DFT results

Crystal & System & Theory & Remark & ¹⁷O quadrupole coupling C_Q (eQV_zz/h) [MHz] \\
\hline
amorphous InGaZnO$_4$ (a-InGaZnO$_4$) & O atom (bonded to 1 In, 2 Ga and 1 Zn; 2.92 Å from the defect) at an O vacancy holding two H (charge 0; as two H on metals; the missing O was bonded to 1 In, 1 Ga and 1 Zn; nearest metals Ga at 1.9 Å, Zn at 2.3 Å, In at 2.5 Å, Ga at 2.8 Å and Ga at 3.1 Å) & HSE06 on r2SCAN geometries & such values missed their lab check; a learned potential made the glass; includes a lasting rearrangement of the glass; the sign means little, as η is near 1 & 3.53 \\